Computed values

## free-standing β-Ga2O3 (100) slab (C2/m phase) with 6 cation layers, indexed on a 12.2 × 3.0 × 5.8 Å cell, 2×1 cell, bare, 2 Mg for Ga and 1 O vacancy per 35 Å² cell, dopants in the middle layers
PBEsol on r²SCAN+rVV10 geometries results
remark: not checked against measurements
solution energy (taking up rock-salt MgO and giving off β-Ga2O3): 0.894 eV per Mg
magnitude of the dopant-induced change in the vacuum potential step across the slab: 0.14 eV

## a-InGaO (In:Ga = 3:1), O atom (bonded to 3 In and 1 Ga; 2.67 Å from the defect) at an O vacancy holding one H (charge +1; as H on metal; the missing O was bonded to 3 In and 1 Ga; nearest metals In at 2.1 Å, In at 2.1 Å, Ga at 2.4 Å, In at 2.6 Å and In at 3.6 Å)
LAK on r²SCAN geometries results
remark: such values missed their lab check; a learned potential made the glass
oxygen-17 quadrupolar coupling C_Q: 4.35 MHz

## HCl* to Cl* + H* step over Si-terminated NbSi2(10-12) pre-covered by O at 13.7 per nm², A = 1.53 nm²
rev-vdW-DF2 results
remark: this method missed its lab check on clean surfaces' barriers; the layer has a lower arrangement that the search missed; the surface itself rearranges; counts from the reactant's rearranged layer; the top may be too high, as its layer is in a higher form than the reactant's; may include a further rebuilding of the surface; a lower path, on which other bonds change too, may exist; any barrier to entering the layer is left out; no saddle, as the path falls straight to the products
E_max of the proposed path vs. gas-phase reactant: -0.14 eV

## first transition state in the aqueous oxidation of the Si-Si bond of Si(OH)F-Si on an edge of a ten-atom cage cut from silicon and capped with H, as on a (100) face (a cluster model of silicon) by H2SO5, 3 further explicit waters, etchant at 1 mol/L, its parts already together, multistep oxidation; at this point: Si-O forms and H transfer
ωB97M-V/SMD//B3LYP-D4 results
bond order (Wiberg) of the Si–Si linkage to the departing fragment: 0.89
charge of the central Si in Knizia's intrinsic atomic orbital scheme: 1.15 e
leaving Si atom charge (IAO): -0.03 e
WBI(Si–O, forming): 0.33

## melt-quenched amorphous InGaZnO4 (quench rate 3 K/ps), O atom (bonded to 2 In and 1 Zn; 3.51 Å from the defect) at an O vacancy (charge +2; the missing O was bonded to 2 Ga and 2 Zn; nearest metals Ga at 2.1 Å, Zn at 2.2 Å, Zn at 2.3 Å, Ga at 2.4 Å and In at 3.4 Å)
LAK on r²SCAN geometries results
remark: such values missed their lab check; a learned potential made the glass
oxygen-17 quadrupolar coupling C_Q: 4.97 MHz

## Ag(111) + 4.6 F/nm² (adsorbed on the bare surface), removal of one surface atom as Ag(g), cell area 0.86 nm²
r²SCAN+rVV10 results
remark: not checked against measurements; an upper bound
removal energy at the easiest site found, with any ligands taken from the surface: 3.67 eV

## GaN, interstitial N paired with a Ge substitutional on Ga (N(i)–Ge(Ga)), charge +1, spin 1/2, about C1 symmetry, nucleus: N with 1 N at 1.33 Å and 2 Ga at 1.89 to 1.90 Å, part of the defect and with the most spin
r²SCAN on HSE06 geometries results
¹⁴N nuclear quadrupole coupling constant: -4.03 MHz
spin-up minus spin-down electron count in the atom's Voronoi cell: 0.504 electrons

## CH3NH* → CH3N* + H* on Al/Ru-terminated RuAl(110)
rev-vdW-DF2 results
remark: not checked against measurements
energy change of the surface reaction, each species adsorbed on its own: -0.77 eV

## AlF3_ads on platinum (111)
rev-vdW-DF2 results
remark: this method missed its lab check on binding energies
free energy of adsorption with harmonic vibrational contributions at 200 °C and 10 Pa: 0.16 eV
free energy of adsorption with harmonic vibrational contributions at 300 °C and 10 Pa: 0.39 eV
free energy of adsorption with harmonic vibrational contributions at 400 °C and 10 Pa: 0.62 eV

## wurtzite Zn0.67Mg0.33O(0001) thin-film capacitor with its top and bottom Rh(111) electrodes shorted together, 8 cation monolayers, chemically ordered with zigzag rows of the minor cation, single-domain state, abrupt contacts to fcc Rh strained onto the film
r²SCAN+rVV10 results
remark: the same calculation in HSE06 missed its lab check; a band edge is near the Fermi level in r2SCAN+rVV10, so carriers may spill into the film
electron barrier height for polarization directed away from the interface: 0.27 eV
electron barrier Φ_e at the interface with positive bound polarization charge: 0.82 eV
φ_Bp at the interface where P points from the electrode into the film: 1.87 eV
Φ_p (P pointing toward the interface): 1.32 eV

## CH3 adsorbed on the Al-terminated Ni2Al3(10-11) surface
rev-vdW-DF2 results
remark: this method missed its lab check on binding energies
free energy of adsorption with harmonic vibrational contributions at 200 °C and 10 Pa: -1.46 eV
free energy of adsorption with harmonic vibrational contributions at 300 °C and 10 Pa: -1.23 eV
free energy of adsorption with harmonic vibrational contributions at 400 °C and 10 Pa: -1.01 eV

## reaction Hf(cyclo[CCHCHCHCH])Cp(NH)* → HfCp(NH)* + cyclo[CCHCHCHCH]* on Hf/N-terminated HfN(100)
RPBE//rev-vdW-DF2 results
remark: this method puts whole depositions too far uphill
energy change of the surface reaction, each species adsorbed on its own: 0.91 eV

## RuSi (Pm-3m), one I atom captured by the Si monovacancy, I coordinated by 8 Ru and 6 Si, vacancy formation energy included, I referenced to I2 gas and removed Si to elemental Si
DFT (r2SCAN) results
remark: not checked against measurements
heat of solution without zero-point correction: 6.48 eV
ZPE-corrected solution energy: 6.50 eV

## Ru substituting for Ti at the coincidence interface of C54 TiSi2(001) with Ti-terminated TiN(111), one solute atom in 1.38 nm², cells matched 7:19 at the surfaces, in-plane twist 4.2°, TiN strains -3.1% and -3.6%, abc setting ordered shortest to longest
DFT (PBEsol) results
remark: the same calculation in r2SCAN missed its lab check; an idealized interface, with no sites tried inside the TiN; the host has moments that may be an artifact; the interface was relaxed in a higher electronic state; the conductor would break within itself first
change in ideal work of separation per segregant atom, Rice-Wang thermodynamic model, segregant on the TiN fracture surface (negative if embrittling): 2.33 eV

## gaseous Ti(NEt2)2, name: bis(diethylamido)titanium
G0W0@ωB97X-D3(BJ)//ωB97X-D3(BJ) results
remark: not checked against measurements
IE of occupied level 7, numbered from the top with degenerate levels merged: 12.0 eV
IE of occupied level 8, numbered from the top with degenerate levels merged: 12.3 eV
IE of occupied level 9, numbered from the top with degenerate levels merged: 12.9 eV
IE of occupied level 10, numbered from the top with degenerate levels merged: 13.2 eV
IE of occupied level 11, numbered from the top with degenerate levels merged: 13.5 eV
IE of occupied level 12, numbered from the top with degenerate levels merged: 14.2 eV

## gaseous BO2, name: boron dioxide
binary-encounter-Bethe (BEB) theory on Hartree-Fock orbitals with an ωB97M-V threshold results
remark: this method missed its lab check
maximum total electron ionization cross section σ_max: 3.79 Å²

## beta-Si3N4 (P63/m), Ag on Si's site, charge -1, spin 1, about Cs symmetry, nucleus: Si with 4 N at 1.69 to 1.74 Å, 3.19 Å from the atom with the most spin, mean of 2 alike
r²SCAN on HSE06 geometries results
spin-up minus spin-down electron count in the atom's Voronoi cell: 0.008 electrons

## AlN, Y substitutional on Al paired with a Ti substitutional on Al (Y(Al)–Ti(Al)), charge -1, spin 1, about Cs symmetry, nucleus: Al with 4 N at 1.81 to 1.92 Å, 3.32 Å from the atom with the most spin, mean of 2 alike
r²SCAN on HSE06 geometries results
spin-up minus spin-down electron count in the atom's Voronoi cell: 0.010 electrons

## bare Mo(110), C atom (in C8H20N2Si; bonded to 3 H and C; 3.1 Å above the adsorbate-free surface's top heavy atom; one of 2 alike) of reacted SiH2(NEt2)2 (split into C8H21N2Si (on Mo) and H (on Mo)), coverage 0.65 per nm²
PBEsol ΔSCF on r²SCAN+rVV10 geometries results
remark: its lab check passed, but had no case like this; other products may be lower
C 1s binding energy (referenced to the Fermi level, calibrated to one measured line): 284.63 eV

## monoclinic ZrO2 (P21/c), Cl substitutional on O paired with an Al substitutional on Zr (Cl(O)–Al(Zr)), charge +1, spin 1/2, on the O site with 3 Zr at a mean 2.09 Å, about C1 symmetry, nucleus: O with 3 Zr at 2.06 to 2.17 Å, 2.65 Å from the atom with the most spin
PBEsol on HSE06 geometries results
remark: this charge is never the stable one
¹⁷O Fermi contact term: -6.83 MHz
electron–nuclear dipolar coupling constant T for ¹⁷O (A∥ = A_iso + 2T): -15.7 MHz
spin-up minus spin-down electron count in the atom's Voronoi cell: 0.102 electrons

## a-SiO2 surface at a coverage of 4.1 OH/nm², band of the antisymmetric Si-O stretch of O bonded to C and Si (mixed with the O-C stretch of CH3 bonded to O; one mode per cell) at the reacting site after the step O-H* + Si(nPr)(OMe)3 → O-Si(OMe)3* + C3H8, simulation cell of 1.5 nm²
DFT (PBEsol) results
remark: not checked against measurements; one small patch, and a learned potential made the glass; the product may have lower forms; rough, from few k-points
IR intensity per cell summed over both in-plane directions: 3.4 km/mol

## bare Ta(110) surface, reaction Co(C5H5)(CO)* → Co(C5H5)* + CO* (further dissociation; following CoCp(CO)2 → Co(C5H5)(CO)* + CO*; the grafted Co is bonded to four Ta of the surface), surface supercell of 1.23 nm²
rev-vdW-DF2//r²SCAN+rVV10 results
remark: not checked against measurements
reaction energy: -0.08 eV

## CH3NC(CH3)NCH2 adsorbed on Co/Si-terminated CoSi2(110)
rev-vdW-DF2 results
remark: this method missed its lab check on binding energies
free energy of adsorption with harmonic vibrational contributions at 200 °C and 10 Pa: -1.81 eV
free energy of adsorption with harmonic vibrational contributions at 300 °C and 10 Pa: -1.50 eV
free energy of adsorption with harmonic vibrational contributions at 400 °C and 10 Pa: -1.20 eV

## one Y atom on an unsupported 1H-MoS2 monolayer in which a single Mo is replaced with Nb, as adsorbed
r²SCAN+rVV10 results
net Bader charge of Y: 1.34 e
atomic moment of yttrium by Hirshfeld analysis: 1.07 μB
N↑ − N↓: 2 μB
shortest Y-S distance: 2.57 Å
shortest Y-Nb distance: 3.42 Å